Computed values

At the rev-vdW-DF2 level, the reaction Ru(EtCp)2* → Ru(EtCp)* + (EtCp)* on Al-terminated RuAl(100) precovered with 13.6 H per nm² (cell cross-section 1.61 nm^2) (remark: DFT didn't follow the whole path) shows a Ru-C distance in the transition state (breaking bond) of 2.29 Å, a magnitude of the transition state's imaginary frequency (rigid slab) of 88 cm-1, a net Bader charge on the adsorbate in the transition state of -1.40 e and a zero-point correction to the forward barrier of -0.15 eV. According to rev-vdW-DF2, the reaction Ru(CH2CHCHCH2)(PhEt)* → Ru(PhEt)* + CH2CHCHCH2* on Ru(10-15) precovered with 1.2 PhEt per nm² (1.69 nm² cell, PhEt: ethylbenzene) (remark: the barrier may be too high, as the path starts above the reactants' lowest state; the saddle has no imaginary mode on a rigid slab) has a Ru-C distance in the transition state (breaking bond) of 3.07 Å, a net Bader charge on the adsorbate in the transition state of -0.78 e and a zero-point correction to the forward barrier of 0.00 eV.